| Formula | Space group | Case | Method | Remark | Result |
|---|---|---|---|---|---|
| PdFeMn2 | P4/mmm | - | TPSS | - | DOS at EF 0.638 states/eV per atom; mean Fermi velocity ⟨vF⟩ 2.873 10⁵ m/s; spin polarization around the Fermi energy 53.06 %; max. atomic spin moment ms 3.199 Bohr magnetons |
| rock-salt CdS | - | - | LDA | doubtful: it includes the strain energy of another functional's geometry | energy relative to wurtzite 71.03 meV atom⁻¹ |
| AlIn2Sc2N5 | Imm2 | - | PBEsol | - | ΔHf -0.94 eV/atom |
| Ge7Si3 | R3m | at a pressure of 2 GPa | GFN1-xTB (tight binding) | - | theoretical minimum direct band gap 0.734 eV |